DFT results

Q: What does RPBE//r²SCAN+rVV10 give for the removal of one surface atom as AsCl3(g) on initially bare GaAs(110), after adsorbing 2.2 HCl per nm² (1.35 nm² cell) (remark: not checked against measurements; an upper bound)?
A: The removal energy (at the easiest site found, with any ligands taken from the surface) is 3.93 eV.

Q: What does DFT-HSE06 give for the P21/c monoclinic phase of ZrO₂ with Zn dopants on 6.25% of cation sites and W co-dopants on 6.25% (unstressed, disorder represented by a single Zr₂₈Zn₂W₂O₆₄ quasirandom cell) (remark: not checked against measurements)?
A: The shortest edge of the pseudocubic cell is 5.134 Å, the middle edge of the pseudocubic cell is 5.174 Å and the longest edge of the pseudocubic cell is 5.314 Å.

Task: estimate the PBEsol on rescaled r²SCAN geometries result for oxygen trapped by the niobium vacancy in niobium(IV) carbide [Fm-3m] (5-fold Nb-coordinated O, matrix C moved away from the lattice positions) (remark: not checked against measurements).
Answer: binding energy of interstitial O to the vacancy (positive if they attract, without zero-point energy) 4.15 eV and binding energy of interstitial O to the vacancy (positive if they attract, with zero-point energy from r2SCAN) 4.15 eV

Task: estimate the optB86b-vdW on r²SCAN geometries result for Be migration by the vacancy mechanism in ZrB2 [P6/mmm] (on Zr's site, paired with a vacancy of Zr) (remark: not checked against measurements; an upper bound; activation energies built on it missed their lab check).
Answer: migration barrier (within the (001) plane) 4.42 eV and top of the highest hop in which the guest moves (above the lowest guest-vacancy pair) 0.54 eV